DFT results

## inward diffusion of O at the Si-terminated (021) facet of C49-TiSi$_{2}$, axes a < c < b, 1.2 O atoms/nm², from its most stable site on the surface to that up to 2.37 Å deep
r²SCAN+rVV10 + harmonic transition-state theory on rescaled rev-vdW-DF2 geometries and vibrations results
remark: not checked against measurements; the real surface would probably be partly covered by its own adatoms; the saddle leads to a state with a displaced host atom
log₁₀(k/s⁻¹) at 200 °C: -15.6
log₁₀(k/s⁻¹) at 300 °C: -10.7
log₁₀(k/s⁻¹) at 400 °C: -7.2

## oxygen diffusion toward the stepped Ir(211) surface from below, 11 O adatoms per cell (15.1 per nm²), the least tightly bound one going from its lowest-energy absorbed state 2.15–4.3 Å deep to the lowest-energy one up to 2.15 Å deep, the rest staying on the surface
rev-vdW-DF2 + harmonic transition-state theory results
remark: not checked against measurements
log₁₀(k/s⁻¹) at 200 °C: -4.5
log₁₀(k/s⁻¹) at 300 °C: -1.4
log₁₀(k/s⁻¹) at 400 °C: 0.8

## H diffusion into the Si/Ti-terminated Ti$_{5}$Si$_{3}$(0001) surface, hydrogen coverage 2.1 nm⁻², from the most favorable site on the surface to the most favorable one at most 2.15 Å beneath it, neglecting quantum tunneling
RPBE + harmonic transition-state theory on rescaled rev-vdW-DF2 geometries and vibrations results
remark: not checked against measurements
log₁₀(k/s⁻¹) at 200 °C: 4.7
log₁₀(k/s⁻¹) at 300 °C: 6.2
log₁₀(k/s⁻¹) at 400 °C: 7.3

## inward migration of atomic oxygen at the (10-11) surface of ruthenium, O overlayer of areal density 10.6 nm⁻² (7 atoms per cell), most weakly held atom penetrating from its optimal site on the surface to its optimal site no more than 2.15 Å beneath it, remainder left adsorbed
rev-vdW-DF2 + harmonic transition-state theory results
remark: not checked against measurements
log₁₀(k/s⁻¹) at 200 °C: -15.2
log₁₀(k/s⁻¹) at 300 °C: -10.3
log₁₀(k/s⁻¹) at 400 °C: -6.9